DFT results

1. NiV [Pm3̄m]: DFT (PBEsol) (remark: without LO-TO splitting) highest phonon wavenumber at q = 0 (without LO–TO splitting) 169 cm-1